Simulation summary

Compound, Symmetry, System, Method, Remark, Result
potassium calcium tin oxide (K2CaSnO4), "P2/m, No. 10", "V(Sn) (q = 0) center, 32-atom supercell", r2SCAN meta-GGA, -, net spin moment of the cell 4 μB; largest spin moment on one atom 0.859 μB
Cd5HgS2Se4, P3, "Au substituting for Cd (next to 1 S and 3 Se), 1 in 15", r2SCAN meta-GGA, -, net spin moment of the cell 0.993 μB; largest spin moment on one atom 0.199 μB
stannite Cu2ZnSiTe4, "I-42m, No. 121", "Ni(Zn) center, 1 out of 4", r2SCAN+rVV10, "doubtful: the moment doesn't fit the electron count, so bands are partly filled on this k-mesh", net spin moment of the cell 1.333 μB; largest spin moment on one atom 0.838 μB
Ga2Al4As5Sb, "R3, No. 146", "Ge(Al) center (next to 4 As), 1 out of 16", r2SCAN meta-GGA, doubtful, net spin moment of the cell 0.500 μB; largest spin moment on one atom 0.064 μB
LaCrP2O8, P-3, "neutral H interstitial, 36-atom cell", r2SCAN meta-GGA, -, net spin moment of the cell 10 μB; largest spin moment on one atom 3.293 μB
lithium tantalum oxide (Li7TaO6), "R3, No. 146", "Al(Li) center (site 1 of 3), 1 out of 14", r2SCAN meta-GGA, -, net spin moment of the cell 2 μB
indium aluminum phosphide (InAlP2), "Pmm2, No. 25", "V(In) (q = 0) center (site 3 of 3), 24-atom supercell", r2SCAN meta-GGA, doubtful, net spin moment of the cell 2.948 μB; largest spin moment on one atom 0.293 μB
6H-BaFeO3, "P63/mmc, No. 194", "V(Ba) (q = 0) center (site 1 of 2), 30-atom supercell", HSE06 hybrid DFT, "doubtful: the cells may be in different spin or electronic states, so their differences needn't come from the stated change", net spin moment of the cell 22 μB; largest spin moment on one atom 4.005 μB
Cs3MnO3, P1, "Rb substituting for Cs (5-fold site), 1 in 12", optPBE-vdW, -, net spin moment of the cell 0.000 μB; largest spin moment on one atom 3.267 μB
magnesium scandium molybdenum oxide (MgSc2MoO6), "R3, No. 146", "Mg(Sc) (q = 0) center (site 1 of 2), 40-atom supercell", TM, -, net spin moment of the cell 1 μB; largest spin moment on one atom 1.548 μB
Mo4S5Se2Te, "P3m1, No. 156", "Cl(S) center (site 3 of 5), 1 out of 15", rVV10, "doubtful: the moment doesn't fit the electron count, so bands are partly filled on this k-mesh", net spin moment of the cell 0.680 μB; largest spin moment on one atom 0.161 μB
α-lanthanum metaborate, -, "H(O) center (site 1 of 3), 1 out of 36", Hartree-Fock, -, net spin moment of the cell 1 μB; largest spin moment on one atom 0.160 μB
LaGe2TaO8, "I-4, No. 82", "In(Ge) center (site 1 of 2), 1 out of 4", r2SCAN meta-GGA, -, net spin moment of the cell 1 μB; largest spin moment on one atom 0.602 μB
cubic dimagnesium silicide, -, "Zr(Mg) center, 1 out of 32", DFT (PBEsol), doubtful, net spin moment of the cell 0.143 μB; largest spin moment on one atom 0.021 μB
Mg2Zn3S4Se, "I-4m2, No. 119", "P(S) center (next to 4 Zn), 1 out of 12", r2SCAN meta-GGA, -, net spin moment of the cell 1 μB; largest spin moment on one atom 0.335 μB
HgZnC4N4S4, "P1, No. 1", "C(N) (q = 0) center, 28-atom supercell", DFT (PBEsol), doubtful: it relaxed to a cell whose proportions differ from the given one's by over 8%, net spin moment of the cell 1 μB; largest spin moment on one atom 0.150 μB